r2SCAN run on a-InGaO (In:Ga = 2:1), O atom (bonded to 3 In and 1 Ga; 3.25 Å from the defect) at an O vacancy (charge 0; the missing O was bonded to 2 In and 1 Ga; nearest metals Ga at 1.5 Å, In at 1.9 Å, In at 2.4 Å, In at 3.2 Å and Ga at 3.3 Å) (remark: such values missed their lab check; a learned potential made the glass; the sign means little, as η is near 1) finished: electric quadrupole coupling constant C_Q of the O-17 nucleus = 2.81 MHz, quadrupolar asymmetry parameter η_Q = 0.96
LAK on r2SCAN geometries run on amorphous mixed oxide of indium, gallium and zinc in the atomic proportions 1:4:1, O atom (bonded to 3 Ga; 2.51 Å from the defect) at an O vacancy holding two H (charge 0; as two H on metals; the missing O was bonded to 1 In, 1 Ga and 1 Zn; nearest metals Zn at 2.1 Å, Ga at 2.2 Å, In at 2.6 Å, Ga at 2.8 Å and Zn at 3.1 Å) (remark: such values missed their lab check; a learned potential made the glass) finished: electric quadrupole coupling constant C_Q of the O-17 nucleus = 4.30 MHz
LAK on r2SCAN geometries run on a-GaZnO (Ga:Zn = 5:1), O atom (bonded to 2 Ga and 1 Zn; 3.63 Å from the defect) at interstitial H (charge -1; as a hydroxyl; nearest metals Ga at 2.5 Å, Ga at 2.8 Å, Ga at 2.8 Å, Ga at 2.8 Å and Zn at 3.2 Å) (remark: such values missed their lab check; a learned potential made the glass; metals trap two of the electrons) finished: electric quadrupole coupling constant C_Q of the O-17 nucleus = 5.37 MHz
LAK on r2SCAN geometries run on amorphous In-Ga-Zn oxide (In:Ga:Zn = 10:1:1), O atom (bonded to 2 In, 1 Ga and 1 Zn; 3.93 Å from the defect) at interstitial H (charge +1; as a hydroxyl; nearest metals In at 2.6 Å, In at 2.6 Å, Zn at 2.7 Å, In at 2.8 Å and In at 3.3 Å) (remark: such values missed their lab check; a learned potential made the glass) finished: electric quadrupole coupling constant C_Q of the O-17 nucleus = -3.18 MHz
r2SCAN run on amorphous Ga-Zn oxide (Ga:Zn = 2:1), O atom (bonded to 2 Ga and 1 Zn; 3.51 Å from the defect) at an O vacancy (charge +2; the missing O was bonded to 3 Ga; nearest metals Ga at 2.5 Å, Ga at 3.3 Å, Zn at 3.3 Å, Zn at 3.4 Å and Ga at 3.5 Å) (remark: such values missed their lab check; a learned potential made the glass; includes a lasting rearrangement of the glass) finished: electric quadrupole coupling constant C_Q of the O-17 nucleus = 6.02 MHz, quadrupolar asymmetry parameter η_Q = 0.61
LAK on r2SCAN geometries run on a-InGaZnO4 model prepared by cooling at 3 K/ps, O atom (bonded to 1 Ga and 3 Zn; 2.79 Å from the defect) at an O vacancy with one H 4.4 Å away (charge +1; as H on metal; the missing O was bonded to 2 Ga and 1 Zn; the metals nearest to the vacant site are Ga at 1.8 Å, Ga at 2.0 Å, Zn at 2.7 Å, Zn at 2.9 Å and Zn at 3.2 Å) (remark: such values missed their lab check; a learned potential made the glass) finished: electric quadrupole coupling constant C_Q of the O-17 nucleus = 2.41 MHz
LAK on r2SCAN geometries run on a-InGaO (In:Ga = 1:2), O atom (bonded to 1 In and 2 Ga; 2.95 Å from the defect) (the higher in coupling of 2 such) at an O vacancy holding one H (charge +1; as H on metal; the missing O was bonded to 2 In and 1 Ga; nearest metals Ga at 1.9 Å, In at 2.7 Å, Ga at 3.0 Å, Ga at 3.2 Å and In at 3.2 Å) (remark: such values missed their lab check; a learned potential made the glass) finished: electric quadrupole coupling constant C_Q of the O-17 nucleus = 5.33 MHz
LAK on r2SCAN geometries run on amorphous In-Ga-Zn oxide (In:Ga:Zn = 3:1:1), O atom (bonded to 3 In and 1 Zn at 1.92 to 2.28 Å), defect-free, quenched sample 6 (remark: such values missed their lab check; a learned potential made the glass) finished: electric quadrupole coupling constant C_Q of the O-17 nucleus = -1.02 MHz
LAK on r2SCAN geometries run on amorphous mixed oxide of indium, gallium and zinc in the atomic proportions 2:1:1, O atom (bonded to 1 In, 1 Ga and 2 Zn; 2.85 Å from the defect) at an O vacancy holding one H (charge +1; as H on metal; the missing O was bonded to 3 In and 1 Zn; nearest metals In at 2.0 Å, Zn at 2.0 Å, In at 2.3 Å, In at 2.4 Å and Ga at 3.2 Å) (remark: such values missed their lab check; a learned potential made the glass) finished: electric quadrupole coupling constant C_Q of the O-17 nucleus = 3.22 MHz
LAK on r2SCAN geometries run on amorphous In-Ga-Zn oxide (In:Ga:Zn = 3:2:1), O atom (bonded to 1 In, 1 Ga and 1 Zn; 3.15 Å from the defect) at interstitial H (charge -1; as a hydroxyl; nearest metals Ga at 2.3 Å, In at 2.3 Å, In at 2.6 Å, In at 2.9 Å and Ga at 2.9 Å) (remark: such values missed their lab check; a learned potential made the glass; it may ionize in a larger cell; metals trap two of the electrons, and in HSE06 such forms are almost never as stable as charge +1) finished: electric quadrupole coupling constant C_Q of the O-17 nucleus = 5.36 MHz
LAK on r2SCAN geometries run on amorphous In-Ga oxide (In:Ga = 1:5), O atom (bonded to 3 Ga; 3.26 Å from the defect) at an O vacancy holding one H (charge +1; as H on metal; the missing O was bonded to 1 In and 2 Ga; nearest metals Ga at 2.0 Å, In at 2.1 Å, Ga at 3.0 Å, Ga at 3.1 Å and Ga at 3.6 Å) (remark: such values missed their lab check; a learned potential made the glass) finished: electric quadrupole coupling constant C_Q of the O-17 nucleus = 5.13 MHz
HSE06 on r2SCAN geometries run on amorphous Ga2O3, O atom (bonded to 3 Ga; 2.81 Å from the defect) at an O vacancy holding one H (charge -1; as H on metal; the missing O was bonded to 3 Ga; nearest metals Ga at 1.9 Å, Ga at 1.9 Å, Ga at 2.0 Å, Ga at 2.6 Å and Ga at 3.2 Å) (remark: such values missed their lab check; a learned potential made the glass; metals trap two of the electrons) finished: electric quadrupole coupling constant C_Q of the O-17 nucleus = 5.29 MHz
r2SCAN run on amorphous mixed oxide of indium, gallium and zinc in the atomic proportions 1:3:6, O atom (bonded to 1 In, 1 Ga and 2 Zn; 2.94 Å from the defect) at interstitial H (charge +1; as a hydroxyl; nearest metals Zn at 2.3 Å, Zn at 2.4 Å, Ga at 2.5 Å, Zn at 2.6 Å and Ga at 2.7 Å) (remark: such values missed their lab check; a learned potential made the glass; the sign means little, as η is near 1) finished: electric quadrupole coupling constant C_Q of the O-17 nucleus = -2.78 MHz, quadrupolar asymmetry parameter η_Q = 0.93
r2SCAN run on a-InZnO (In:Zn = 5:1), O atom (bonded to 4 In; 3.25 Å from the defect) at interstitial H (charge -1; as a hydroxyl; nearest metals Zn at 2.5 Å, Zn at 2.7 Å, In at 2.8 Å, In at 2.8 Å and In at 2.9 Å) (remark: such values missed their lab check; a learned potential made the glass; it may ionize in a larger cell; metals trap two of the electrons, and in HSE06 such forms are almost never as stable as charge +1) finished: electric quadrupole coupling constant C_Q of the O-17 nucleus = 2.49 MHz, quadrupolar asymmetry parameter η_Q = 0.34
LAK on r2SCAN geometries run on amorphous In-Ga-Zn oxide (In:Ga:Zn = 2:3:1), O atom (bonded to 3 Ga; to 1 In and 3 Ga without the defect; 2.73 Å from the defect) at an O vacancy holding two H (charge +2; as one H on metal and a hydroxyl; the missing O was bonded to 1 In and 2 Ga; nearest metals Ga at 1.8 Å, In at 2.2 Å, Ga at 2.5 Å, Ga at 3.4 Å and Ga at 3.8 Å) (remark: such values missed their lab check; a learned potential made the glass) finished: electric quadrupole coupling constant C_Q of the O-17 nucleus = -3.25 MHz
LAK on r2SCAN geometries run on a-GaZnO (Ga:Zn = 1:1), O atom (bonded to 2 Ga and 1 Zn at 1.85 to 1.99 Å), defect-free, quenched sample 5 (remark: such values missed their lab check; a learned potential made the glass) finished: electric quadrupole coupling constant C_Q of the O-17 nucleus = 4.71 MHz
LAK on r2SCAN geometries run on a-InGaO (In:Ga = 3:1), O atom (bonded to 3 In and 1 Ga at 1.93 to 2.32 Å), defect-free, quenched sample 5 (remark: such values missed their lab check; a learned potential made the glass) finished: electric quadrupole coupling constant C_Q of the O-17 nucleus = 2.58 MHz
LAK on r2SCAN geometries run on a-InZnO (In:Zn = 1:5), O atom (bonded to 2 In and 3 Zn; 3.88 Å from the defect) at an O vacancy holding two H (charge 0; as two H on metals; the missing O was bonded to 2 In and 2 Zn; nearest metals Zn at 1.9 Å, In at 2.2 Å, In at 2.5 Å, Zn at 2.7 Å and Zn at 3.6 Å) (remark: such values missed their lab check; a learned potential made the glass) finished: electric quadrupole coupling constant C_Q of the O-17 nucleus = -1.31 MHz
LAK on r2SCAN geometries run on amorphous mixed oxide of indium, gallium and zinc in the atomic proportions 2:1:3, O atom (bonded to 4 In; 3.62 Å from the defect) at an O vacancy holding one H (charge +1; as H on metal; the missing O was bonded to 1 In and 2 Zn; nearest metals Zn at 1.8 Å, In at 2.0 Å, Zn at 2.6 Å, Zn at 3.4 Å and Zn at 3.4 Å) (remark: such values missed their lab check; a learned potential made the glass) finished: electric quadrupole coupling constant C_Q of the O-17 nucleus = -3.18 MHz
LAK on r2SCAN geometries run on amorphous In-Ga oxide (In:Ga = 1:1), O atom (bonded to 2 In and 1 Ga; 2.42 Å from the defect) at interstitial H (charge -1; as a hydroxyl; nearest metals Ga at 2.3 Å, Ga at 2.6 Å, In at 2.6 Å, In at 2.9 Å and Ga at 3.1 Å) (remark: such values missed their lab check; a learned potential made the glass; metals trap two of the electrons, and in HSE06 such forms are almost never as stable as charge +1; includes a lasting rearrangement of the glass) finished: electric quadrupole coupling constant C_Q of the O-17 nucleus = 4.73 MHz
LAK on r2SCAN geometries run on a-InZnO (In:Zn = 1:3), O atom (bonded to 2 In and 2 Zn; 3.13 Å from the defect) at an O vacancy (charge +2; the missing O was bonded to 2 In and 2 Zn; nearest metals Zn at 2.3 Å, Zn at 2.4 Å, In at 2.5 Å, In at 2.6 Å and Zn at 2.9 Å) (remark: such values missed their lab check; a learned potential made the glass) finished: electric quadrupole coupling constant C_Q of the O-17 nucleus = 1.70 MHz
r2SCAN run on amorphous In-Ga-Zn oxide (In:Ga:Zn = 1:1:2), O atom (bonded to 1 In and 2 Ga; to 1 In, 1 Ga and 1 Zn without the defect; 2.48 Å from the defect) at interstitial H (charge -1; as H on metal; nearest metals Zn at 1.6 Å, In at 1.9 Å, Ga at 2.5 Å, Ga at 3.0 Å and Ga at 3.4 Å) (remark: such values missed their lab check; a learned potential made the glass; usually not the lowest form at this charge; includes a lasting rearrangement of the glass) finished: electric quadrupole coupling constant C_Q of the O-17 nucleus = 5.26 MHz, quadrupolar asymmetry parameter η_Q = 0.52
HSE06 on r2SCAN geometries run on a-InZnO (In:Zn = 1:2), O atom (bonded to 2 In and 2 Zn; 2.80 Å from the defect) at an O vacancy holding two H (charge +2; as one H on metal and a hydroxyl; the missing O was bonded to 1 In and 3 Zn; nearest metals Zn at 1.9 Å, Zn at 2.0 Å, In at 2.2 Å, Zn at 2.2 Å and Zn at 2.8 Å) (remark: such values missed their lab check; a learned potential made the glass; the sign means little, as η is near 1) finished: electric quadrupole coupling constant C_Q of the O-17 nucleus = -2.84 MHz
r2SCAN with semicore states run on amorphous mixed oxide of indium, gallium and zinc in the atomic proportions 2:1:2, O atom (bonded to 2 In and 2 Zn at 1.95 to 2.21 Å), defect-free, quenched sample 6 (remark: such values missed their lab check; a learned potential made the glass) finished: electric quadrupole coupling constant C_Q of the O-17 nucleus = 1.38 MHz